{"formula": "amorphous InGaZnO4 of low density (4.75 g/cm³)", "case": "O atom (bonded to 3 In and 1 Zn; 3.71 Å from the defect) at an O vacancy holding one H (charge -1; as H on metal; the missing O was bonded to 1 In, 1 Ga and 1 Zn; nearest metals In at 2.0 Å, Zn at 2.0 Å, Ga at 2.0 Å, Ga at 3.0 Å and Zn at 3.7 Å)", "xc": "LAK on r²SCAN geometries", "remark": "such values missed their lab check; a learned potential made the glass; it may ionize in a larger cell; metals trap two of the electrons, and in HSE06 such forms are almost never as stable as charge +1", "C_Q (e²qQ/h) of ¹⁷O [MHz]": -2.29}